Simulation summary

We ran r2SCAN meta-GGA on orthorhombic BaNb₆AgO₉ in #24 (large pair separation) and found that its minimum Ag–Ag separation is 5.277 Å.